Y-doped polar orthorhombic Hf0.5Zr0.5O2 (Pca2₁) with Y on 6.25% of cation sites and charge-compensating vacancies on 1.56% of O sites, (111) thin film, in-plane biaxial strain 0%, one Hf15Zr15Y2O63 quasirandom supercell, homogeneous ferroelectric switching with the path passing through the tetragonal polymorph / r2SCAN+rVV10 / volume per cation site (at the transition state): 33.77 Å³ / computed band gap (at the transition state): 4.19 eV
wurtzite GaN with Li on 8.33% of the cation sites and Nb on 8.33% of the cation sites, stress-free, one quasi-random Ga40Li4Nb4N48 cell, uniform polarization reversal through the layered hexagonal structure / r2SCAN+rVV10 / volume per cation site (at the transition state): 22.47 Å³ / c/a ratio (at the transition state): 1.406 / computed band gap (at the transition state): 0.99 eV
Ce:Hf0.5Zr0.5O2 in the antipolar Pbca phase, 6.25 cation% Ce, lattice-matched to the polar phase's (001) plane under -3% biaxial strain, own minimum-energy orientation, cation disorder from a single Hf15Zr15Ce2O64 SQS / r2SCAN+rVV10 / volume per cation site: 33.33 Å³ / mean in-plane stress (positive if tensile): -3.8 GPa
ZrO2 in the tetragonal P42/nmc phase, lattice-matched to the polar phase's (011) plane under -2% biaxial strain, in its own preferred orientation by energy / r2SCAN+rVV10 / volume per cation site: 33.10 Å³ / mean in-plane stress (positive if tensile): -4.5 GPa
antipolar orthorhombic (Pbca) ZrO2 with Sr on 3.12% of the cation sites and compensating vacancies on 1.56% of the O sites, clamped to the polar phase's (001) plane at +2% biaxial strain, in its own lowest orientation, one quasi-random Zr31SrO63 cell / r2SCAN+rVV10 / volume per cation site: 34.57 Å³ / mean in-plane stress (positive if tensile): 5.9 GPa
zinc and hafnium co-doped GaN, hexagonal BN-like polymorph with planarity enforced, 8.33% and 8.33% of cation sites respectively, fully relaxed, single Ga40Zn4Hf4N48 SQS / r2SCAN+rVV10 / volume per cation site: 22.78 Å³ / c/a ratio: 1.409
polar orthorhombic (Pca21) HfO2 with Ce on 6.25% of the cation sites, clamped to the polar phase's (111) plane at -3% biaxial strain, in its own lowest orientation, one quasi-random Hf30Ce2O64 cell / r2SCAN+rVV10 / volume per cation site: 32.50 Å³ / mean in-plane stress (positive if tensile): -13.3 GPa
wurtzite GaN with Sc on 41.7% of the cation sites, (0001) film at +2% biaxial strain, one quasi-random Ga28Sc20N48 cell, lowest unconstrained path found for polarization reversal in 48 formula units / r2SCAN+rVV10 / volume per cation site (at the transition state): 25.08 Å³ / c/a ratio (at the transition state): 1.474 / computed band gap (at the transition state): 2.42 eV
polar orthorhombic (Pca21) ZrO2 with In on 6.25% of the cation sites and Nb on 6.25% of the cation sites, stress-free, one quasi-random Zr28In2Nb2O64 cell, uniform polarization reversal through the tetragonal structure / r2SCAN+rVV10 / volume per cation site (at the transition state): 33.98 Å³ / computed band gap (at the transition state): 3.72 eV
HfO2, polar orthorhombic phase (Pca21), (001) orientation, -3% biaxial strain, uniform P reversal, polar ↔ spacer layer exchange / r2SCAN+rVV10 / volume per cation site (at the transition state): 31.76 Å³ / computed band gap (at the transition state): 5.06 eV
aluminum-doped tetragonal HfO2 (space group P42/nmc) with Al on 6.25% of its cation sites and compensating vacancies on 1.56% of its O sites, lattice-matched to the polar phase's (111) plane under -1% biaxial strain, own minimum-energy orientation, cation disorder from a single Hf30Al2O63 SQS / r2SCAN+rVV10 (remark: the tetragonal cell is distorted, and is tetragonal only on average) / volume per cation site: 32.89 Å³ / mean in-plane stress (positive if tensile): -1.1 GPa
wurtzite GaN with Sc on 25% of the cation sites, with the dopants confined to every second basal plane, stress-free, Ga36Sc12N48 cell, lowest unconstrained path found for polarization reversal in 48 formula units / r2SCAN+rVV10 / volume per cation site (at the transition state): 24.58 Å³ / c/a ratio (at the transition state): 1.617 / computed band gap (at the transition state): 2.28 eV
polar orthorhombic (Pca21) ZrO2 with Ti on 12.5% of the cation sites, (111) film at +2% biaxial strain, one quasi-random Zr28Ti4O64 cell / r2SCAN+rVV10 (remark: the polar phase is strongly distorted) / volume per cation site: 34.20 Å³ / mean polar displacement of the anions from their fluorite sites: 0.195 Å / mean in-plane stress (positive if tensile): 3.5 GPa
La,Y-codoped polar orthorhombic (Pca2_1) ZrO2 with La on 3.12% and Y on 3.12% of the cation sites and compensating vacancies on 1.56% of the O sites, fully relaxed, one Zr30LaYO63 SQS, lowest unconstrained polarization switching pathway found for 32 f.u. / r2SCAN+rVV10 / volume per cation site (at the transition state): 34.45 Å³ / computed band gap (at the transition state): 4.05 eV
antipolar o-HfO2 (Pbca) with 6.25% Pb cation substitution compensated by 3.12% vacancies on the O sublattice, fully relaxed, single Hf30Pb2O62 SQS / r2SCAN+rVV10 / volume per cation site: 33.21 Å³
wurtzite-type AlN with lanthanum substituted on 16.7% of the cation sites, (0001) film with εxx = εyy = 0% in the film plane, one Al40La8N48 SQS supercell, all dipoles reversed together via the layered hexagonal structure / r2SCAN+rVV10 / volume per cation site (at the transition state): 23.65 Å³ / c/a ratio (at the transition state): 1.598 / computed band gap (at the transition state): 2.15 eV
Ga-doped polar orthorhombic Hf0.5Zr0.5O2 (Pca2₁) with Ga on 6.25% of cation sites and charge-compensating vacancies on 1.56% of O sites, lattice-matched to the polar phase's (111) plane under +3% biaxial strain, own minimum-energy orientation, cation disorder from a single Hf15Zr15Ga2O63 SQS / r2SCAN+rVV10 (remark: the best-oriented polar phase is strongly distorted) / volume per cation site: 34.16 Å³ / mean in-plane stress (positive if tensile): 6.4 GPa
wurtzite GaN co-doped with Mg (25% of cation sites) and Zr (25% of cation sites), zero external stress, single Ga24Mg12Zr12N48 SQS cell, concerted ferroelectric switching via layered hexagonal geometry / r2SCAN+rVV10 / volume per cation site (at the transition state): 24.22 Å³ / c/a ratio (at the transition state): 1.301 / computed band gap (at the transition state): 1.62 eV
wurtzite ZnO with Mg on 50% of the cation sites, (0001) film at 0% biaxial strain, one quasi-random Zn24Mg24O48 cell, uniform polarization reversal through the layered hexagonal structure / r2SCAN+rVV10 / volume per cation site (at the transition state): 20.93 Å³ / c/a ratio (at the transition state): 1.412 / computed band gap (at the transition state): 2.79 eV
Bi-doped polar orthorhombic ZrO2 (Pca2₁) with Bi on 6.25% of cation sites and charge-compensating vacancies on 1.56% of O sites, stress-free, one Zr30Bi2O63 SQS, homogeneous ferroelectric reversal, oxygen shifting across the cation planes via the Pbcm phase / r2SCAN+rVV10 / volume per cation site (at the transition state): 33.60 Å³ / computed band gap (at the transition state): 2.94 eV
wurtzite GaN co-doped with Zn (16.7% of cation sites) and Ti (16.7% of cation sites), (0001) layer biaxially strained by +2%, one Ga32Zn8Ti8N48 quasirandom cell, no configurational averaging / r2SCAN+rVV10 / volume per cation site: 23.70 Å³ / c/a ratio: 1.560 / mean internal parameter u: 0.3851 / mean in-plane stress (positive if tensile): 6.9 GPa
lutetium-doped tetragonal ZrO2 (space group P42/nmc) with Lu on 12.5% of its cation sites and compensating vacancies on 3.12% of its O sites, fully relaxed, single Zr28Lu4O62 SQS / r2SCAN+rVV10 / volume per cation site: 33.60 Å³
polar orthorhombic (Pca21) Hf0.5Zr0.5O2 with La on 6.25% of the cation sites, Al on 6.25% of the cation sites and compensating vacancies on 3.12% of the O sites, stress-free, one quasi-random Hf14Zr14La2Al2O62 cell / r2SCAN+rVV10 (remark: the polar phase is strongly distorted) / volume per cation site: 33.94 Å³ / mean polar displacement of the anions from their fluorite sites: 0.178 Å
planar-constrained hexagonal h-GaN with 16.7% of the cations replaced by Sc, epitaxial constraint: wurtzite-phase (0001), biaxial strain +2%, single quasirandom configuration, Ga40Sc8N48 / r2SCAN+rVV10 / volume per cation site: 22.49 Å³ / c/a ratio: 1.445 / mean in-plane stress (positive if tensile): -9.9 GPa